antimonselite (Sb2Se3), interstitial carbon (C_i) by r2SCAN+rVV10 → Bader charge of the C atom (defect charge +4) -0.77 e, Bader charge of the C atom (defect charge +2) -0.70 e, Bader charge of the C atom (defect charge -2) -1.20 e
ZrO2 in P42/nmc, interstitial C by DFT (r2SCAN) → Bader charge of the C atom (defect charge -2) -0.94 e
Al1 As8 Ga7 in F-43m, No. 216, carbon replacing aluminum (CAl), alloy with ordered site occupancies by DFT (r2SCAN) → Bader charge of the C atom (defect charge +1) -0.82 e, Bader charge of the C atom (defect charge 0) -0.74 e, Bader charge of the C atom (defect charge -1) -0.93 e
Mg1 Se4 Zn3 in P-43m, No. 215, interstitial carbon (C_i), alloy with ordered site occupancies by DFT (r2SCAN) → Bader charge of the C atom (defect charge +2) -0.63 e, Bader charge of the C atom (defect charge +1) -0.69 e, Bader charge of the C atom (defect charge 0) -0.94 e, Bader charge of the C atom (defect charge -1) -1.16 e
C on N's site in a stack of amorphous Al2O3 between TiN(001) electrodes with 5.2 more O per nm², in the electrode's outer plane at interface 1, at a site bonded to 5 Ti, 8.6×10¹³ per cm² by DFT-PBEsol (remark: one site in one model) → Bader charge of the C atom -1.62 e